First-principles data

Compound & Symmetry & Functional & Result \\
\hline
S4 Te1 Zr1 & No. 12 & hybrid DFT (HSE06) & calculated VBM–CBM gap 1.41 eV \\
Ba1 Cr1 F8 Sr2 & No. 2 & r2SCAN+U & Curie transition temperature 1.3 K; MFA critical temperature T$_{c}$ 6.6 K; paramagnetic Curie temperature θ$_{p}$ 6.6 K; magnon bandwidth 1.7 meV; spin stiffness D 0.58 meV Å²; exchange stiffness constant A$_{ex}$ 0.00 pJ/m \\